Simulation summary

| compound | symmetry | case | method | remark | result |
|---|---|---|---|---|---|
| monoclinic hafnia | No. 14 | baddeleyite form, lattice parameters a < b < c, monoclinic angle β = 100°, under (011)[-100] shear stress only | DFT-r2SCAN | - | strain perpendicular to the slip plane at a shear strain of 1.4% -0.1 %; strain perpendicular to the slip plane at a shear strain of 3.5% -0.2 %; strain perpendicular to the slip plane at a shear strain of 7% -0.4 %; strain perpendicular to the slip plane at a shear strain of 10.5% -0.5 %; strain perpendicular to the slip plane at a shear strain of 14% -0.6 %; strain perpendicular to the slip plane at a shear strain of 15.8% -0.9 % |
| amorphous In-Ga-Zn oxide (In:Ga:Zn = 2:1:1) | - | O atom (neighbours Zn at 1.91 Å (which has 4 O), In at 2.09 Å (5 O), In at 2.16 Å (6 O), Ga at 2.31 Å (4 O); 2.34 Å from the defect) at an O vacancy (charge 0; the missing O was bonded to 1 In, 1 Ga and 2 Zn; nearest metals In at 1.5 Å, Ga at 1.8 Å, Zn at 1.8 Å, Zn at 2.8 Å and Ga at 3.7 Å) | r²SCAN ΔSCF | not checked against measurements; a learned potential made the glass | O 1s XPS binding energy shift vs. the mean over O atoms in the defect-free film 0.02 eV |
| wurtzite AlN with Zn on 8.33% of the cation sites and Ti on 8.33% of the cation sites | - | stress-free, one quasi-random Al40Zn4Ti4N48 cell | HSE06 on r²SCAN+rVV10 geometries | this method missed its lab check | calculated bandgap energy (counting any defect levels) 2.98 eV |
| HF adsorbed on α-cristobalite SiO2(101) with 4.9 single silanols per nm² | - | coverage 0.61 per nm², intact | RPBE-D3//r²SCAN+rVV10 | the same calculation in r2SCAN+rVV10 missed its lab check | adsorption energy E_ads (negative = exothermic) -0.53 eV |
| the reaction WCl6(g) + 5 SiH2Cl2(g) → WSi2(s) + 3 SiCl2(g) + 10 HCl(g) | - | - | optB88-vdW//rev-vdW-DF2 | this method missed its lab check, putting depositions too far uphill | ZPE-uncorrected reaction energy (electronic energies only) 8.22 eV; reaction Gibbs energy at 200 °C with all gaseous species at partial pressures of 1 bar 3.31 eV; reaction Gibbs energy at 300 °C with all gaseous species at partial pressures of 1 bar 2.35 eV; reaction Gibbs energy at 400 °C with all gaseous species at partial pressures of 1 bar 1.40 eV |
| (0001)-oriented hexagonal La2O3 with a hydroxyl-terminated surface carrying 10.0 OH sites per nm² | - | inhibitor layer of aniline (bound by aniline + OH* → C6H6N* + H2O), A = 1.20 nm² per cell | optB88-vdW//r²SCAN+rVV10 | r2SCAN+rVV10 missed its lab check on layers' densities and losses; sensitive to the site; the full layer is unfavourable at 200 °C and 100 Pa; the slab has a lower form | reaction energy per added molecule from 2.5 to 3.3 per nm² 0.60 eV; reaction energy per added molecule from 3.3 to 4.2 per nm² 1.02 eV |
| bare C54-TiSi2(001) | - | C atom (bonded to O and Co, and to Si and Ti of the surface) of intact adsorbed CoCp(CO)2, coverage 0.64 per nm² | RPBE ΔSCF on r²SCAN+rVV10 geometries | its lab check passed, but had no case like this; the thin slab distorts; the surface is metastable, as it has a lower form; at best metastable, as a reacted form is lower; a bond of the surface opens | EB(C 1s) (EF = 0, calibrated to one experimental line) 285.10 eV |
| zinc blende AlN with Sb on 16.7% of the cation sites | - | stress-free, one quasi-random Al40Sb8N48 cell | HSE06 on r²SCAN+rVV10 geometries | not checked against measurements | E − Ewz 22.2 meV per formula unit |
| an isolated pair of neutral S and Mn atoms | - | lowest electronic state found, classical scattering by the repulsive part of the potential, by centre-of-mass energy | scalar-relativistic MP2 | not checked against measurements | momentum-transfer cross section at 100 eV 2.97 Å²; momentum-transfer cross section at 300 eV 1.80 Å²; momentum-transfer cross section at 1000 eV 0.898 Å²; momentum-transfer cross section at 3000 eV 0.413 Å² |
| gallium zinc oxide (amorphous, 2 Ga per 1 Zn) | - | Ga atom (with a share of the trapped electrons; neighbours O at 1.89 and 1.90 Å; H at 1.58 Å; nearest metal Ga at 2.40 Å; 1.3 Å from the defect) at an O vacancy holding one H (charge -1; as H on metal; the missing O was bonded to 2 Ga and 1 Zn; nearest metals Ga at 1.3 Å, Ga at 2.0 Å, Zn at 2.1 Å, Ga at 3.1 Å and Ga at 3.3 Å) | r²SCAN ΔSCF | not checked against measurements; a learned potential made the glass; metals trap two of the electrons, and in HSE06 such forms are almost never as stable as charge +1; without the cell's charged background, about 0.2 eV higher per unit of positive charge | Ga 2p XPS binding energy shift vs. the mean over Ga atoms in the defect-free film -0.35 eV |
| glassy InGaZnO4 | - | In atom (bonded to 6 O; 3.73 Å from the defect) at an O vacancy (charge +2; the missing O was bonded to 1 Ga and 2 Zn; nearest metals Zn at 2.0 Å, Zn at 2.0 Å, Ga at 2.6 Å, Ga at 2.9 Å and In at 3.7 Å) | LAK on r²SCAN geometries | such values missed their lab check, which had only other elements; a learned potential made the glass; includes a lasting rearrangement of the glass | ¹¹⁵In nuclear quadrupole coupling constant (C_Q) -304 MHz |
| amorphous In2O3 | - | reaction In-O + H2O → In-OH + H-O of one molecule with one In-O bond, at one 2.02 Å bond picked for a low transition state, with the attacked In bonded to 6 O, and the leaving O to 3 In at angles of 98° and 138° to the bond | PBE0-D3(BJ) on r²SCAN+rVV10 geometries | barely checked against measurements; a learned potential made the glass; other bonds change too; probably about 0.2 eV too low, to judge by coupled cluster on molecules; the search is unsure in glasses with a metal; the attacked bond doesn't fully break | barrier height ΔE‡ relative to the infinitely separated molecule and glass 0.13 eV; activation energy relative to the molecule's lowest-energy state next to the bond 0.54 eV |
| non-crystalline In–Ga–Zn oxide with [In]:[Ga]:[Zn] = 5:1:6 | - | In atom (bonded to 6 O; to 5 O without the defect; 3.45 Å from the defect) at interstitial H (charge -1; as a hydroxyl; nearest metals Zn at 2.3 Å, Zn at 2.4 Å, In at 2.7 Å, In at 2.7 Å and In at 3.1 Å) | DFT-r2SCAN | not checked against measurements; a learned potential made the glass; metals trap two of the electrons, and in HSE06 such forms are almost never as stable as charge +1; includes a lasting rearrangement of the glass; without the cell's charged background, about 0.2 eV higher per unit of positive charge; with the core hole its sign may differ | initial-state contribution to the In 1s binding energy shift from the average over In atoms in the defect-free film 0.30 eV; change in the atom's initial-state In 1s binding energy on introducing the defect 0.04 eV |
| S3 → S2 + S (gas phase) | - | parent molecule: trisulfur | ωB97M-V//ωB97X-D3(BJ) | not checked against measurements | bond cleavage energy at 0 K 2.52 eV |
| Si(100)-(2×1), with one OH and one H on each dimer, and every OH on the same side of the row | - | reaction O-H* + InMe3 → O-InMe2* + CH4 (first ligand exchange), 1.18 nm² cell | transition-state theory on HSE06-D3(BJ)//r²SCAN+rVV10 | r2SCAN+rVV10 missed its lab check on barriers | log10(k/s⁻¹) from the adsorbed state at 300 °C 8.9; log10(k/s⁻¹) from the adsorbed state at 400 °C 9.7 |
| gaseous TiCl4 | - | name: titanium tetrachloride | CCSD(T)//ωB97X-D3(BJ) | - | first vertical ionization energy 11.81 eV |
| gaseous BMe3(AsH3) | - | name: (arsine)trimethylboron | binary-encounter-Bethe (BEB) theory on Hartree-Fock orbitals with an ωB97M-V threshold | not checked against measurements | total electron-impact ionization cross section at 12 eV 0.393 Å²; total electron-impact ionization cross section at 15 eV 1.90 Å²; total electron-impact ionization cross section at 20 eV 5.89 Å²; total electron-impact ionization cross section at 30 eV 11.3 Å²; total electron-impact ionization cross section at 50 eV 15.3 Å²; total electron-impact ionization cross section at 70 eV 15.9 Å² |
| the gas-phase dissociative ionization e⁻ + WO(OH) → W(OH) + O⁺ + 2 e⁻ | - | - | PBE0-D3(BJ)//ωB97X-D3(BJ) | not checked against measurements; a ground state's spin is unsure | reaction threshold energy from thermochemistry at 0 K 21.55 eV |
| surface reaction WBr5(ads) + BH2(ads) → WBr4(ads) + BH2Br(ads) on W(110) | - | - | rev-vdW-DF2 | this method puts whole depositions too far uphill | reaction energy with each species adsorbed separately -0.19 eV |
| HCl(ads) → Cl(ads) + H(ads) over Ir(111) at 5.8 nm⁻² CO precoverage | - | in-plane cell area 1.03 nm² | optB88-vdW//rev-vdW-DF2 | the same calculation in rev-vdW-DF2 missed its lab check on clean surfaces' barriers; any barrier to entering the layer is left out | transition-state energy referenced to the vapour-phase reactant -0.23 eV |
| the reaction cyclo[CCHCHCHCH]* → CHCHCHCHC* on Ru(10-15) | - | - | r²SCAN+rVV10//rev-vdW-DF2 | the same calculation in rev-vdW-DF2 missed its lab check | forward activation barrier from the adsorbed reactant 0.77 eV |
| F2/monoclinic ZrO2(-111) adsorption system, bare surface | - | coverage 0.75 per nm², reacted: split into 2 × F (on Zr), 1 F-F bond opened | r²SCAN+rVV10 | - | shortest bond from adsorbate F to surface Zr 2.15 Å |
| monoclinic P21/c Hf0.5Zr0.5O2 doped with 12.5% Te on the cation sites | - | fully relaxed, single Hf14Zr14Te4O64 SQS | r²SCAN+rVV10 | - | ECN(O) 3.3; mean bond length around O 2.133 Å |
| reactant complex of the gas-phase reaction Al(CH3CH(CH3)O)(CH3)2 + cyclo[NHSiH2NHSiH2] → Al(NHSiH2NHSiH2CH3)(CH3CH(CH3)O)(CH3) | - | singlet; second reactant: a molecular model of a silazane ring of two Si; surface modeled: silicon nitride | ωB97X-D3(BJ) | a structure keeps a stray imaginary mode | S − S(separated reactants) at 298 K and 1 bar -197.8 J/(mol K) |